HfTiF6 (R-3m) by r2SCAN+U -> mean spins with what they induce (Ti) 2 μB
CoFeAlO4 (P41) by DFT (r2SCAN) -> mean spins with what they induce (Co) 2.77 μB, mean spins with what they induce (Fe) 4.77 μB
Mg2NiO3 (C2/m) by r2SCAN+U -> mean spins with what they induce (Ni) 2 μB
NiNbO4 (I41md) by DFT (r2SCAN) -> mean spins with what they induce (Ni) 1 μB
quadruple perovskite Cu3Mn4ThO12 by DFT (r2SCAN) -> mean spins with what they induce (Mn) 2.74 μB
TiMnNiGa (F-43m) by DFT (r2SCAN) -> mean spins with what they induce (Mn) 3.49 μB
YPdF6 (P-1) by DFT (r2SCAN) -> mean spins with what they induce (Pd) 1 μB
LaNi4Ag (F-43m) by DFT (r2SCAN) -> mean spins with what they induce (Ni) 0.37 μB
CuMg3O4 (Cmmm) by r2SCAN+U -> mean spins with what they induce (Cu) 1 μB
NbFeCoZn (F-43m) by DFT (r2SCAN) -> mean spins with what they induce (Fe) 1.65 μB, mean spins with what they induce (Co) 1.08 μB
BaNdCuO2(BO3) (P4bm) by r2SCAN+U (remark: Some of its fitted couplings may be false, so none of these values can be relied on) -> mean spins with what they induce (Cu) 0.80 μB
MnAlGe (Pnma) by DFT (r2SCAN) -> mean spins with what they induce (Mn) 2.69 μB